Crystal & Space group & Functional & C K-edge XANES first-peak cross section (BSE) [Mb] \\
\hline
chlorotrifluoromethane (CClF$_{3}$) & Cmc2$_{1}$ & the Bethe-Salpeter equation for an X-ray absorption spectrum (on r²SCAN's bands) & 6.30 \\
CaAg2(CO3)2 & R-3 & the Bethe-Salpeter equation for an X-ray absorption spectrum (on r²SCAN's bands) & 8.10 \\
(CS$_{2}$)(S$_{12}$) & R$\bar{3}$m & the Bethe-Salpeter equation for an X-ray absorption spectrum (on r²SCAN's bands) & 11.8 \\
potassium trifluoromethoxide (KCOF$_{3}$) & P2$_{1}$/c & the Bethe-Salpeter equation for an X-ray absorption spectrum (on r²SCAN's bands) & 20.8 \\